Simulation summary

When a Zr atom (bonded to 4 N, and to 2 Ru of the surface) of intact adsorbed Zr(NEtMe)4 on clean Ru(0001) (areal coverage of 0.63 per square nanometer) is calculated with r²SCAN+rVV10, the minimum bond distance r_min(Zr–N) is 2.11 Å, the longest Zr-N bond distance is 2.20 Å, the distance from Zr to the nearest surface Ru atom is 2.83 Å, the longest Zr–Ru bond length to the surface is 2.91 Å and the vertical position with respect to the top non-H surface atom prior to adsorption is 2.5 Å.

We ran r²SCAN+rVV10 on a Zr atom (in a molecule with no bond to the surface; bonded to 3 N and 5 C) of intact adsorbed ZrCp(NMe2)3 on α-cristobalite SiO2(101) with 4.9 single silanols per nm² (coverage 0.61 per nm²) (remark: at best metastable, as a reacted form is lower) and found that its minimum bond distance r_min(Zr–N) is 2.03 Å, its longest Zr-N bond distance is 2.18 Å, its minimum bond distance r_min(Zr–C) is 2.50 Å, its longest Zr-C bond distance is 2.62 Å and its vertical position with respect to the top non-H surface atom prior to adsorption is 3.1 Å.